Simulation summary

Crystal, Symmetry, Method, Enthalpy of formation [eV atom⁻¹]
YCuTe₂, P3m1, r2SCAN+rVV10, -1.05